Simulation summary

| compound | space group | system | theory | remark | Franck–Condon relaxation energy in charge state -1 after a vertical transition from charge state 0 [eV] |
|---|---|---|---|---|---|
| diamond cubic Si | Fd-3m | In on Si's site next to interstitial O, net spin 1 μB at charge 0 and 0 μB at charge -1 | HSE06 | the pair isn't bound at some charges; such values missed their lab check | 0.36 |